r2SCAN on HSE06 geometries run on monoclinic HfO₂, complex of a Ti atom occupying a Hf lattice site and the F interstitial, charge -2, spin 1/2, about C1 symmetry, nucleus: Ti with 7 O at 1.97 to 2.39 Å, part of the defect and with the most spin finished: atomic spin population (Voronoi partitioning) = 0.880 electrons
r2SCAN on HSE06 geometries run on monoclinic ZrO₂ [P2₁/c], complex of a La atom occupying a Zr lattice site and a Ta atom occupying a Zr lattice site, charge -1, spin 1/2, about C1 symmetry, nucleus: Zr with 7 O at 2.02 to 2.29 Å, 3.96 Å from the atom with the most spin finished: atomic spin population (Voronoi partitioning) = 0.034 electrons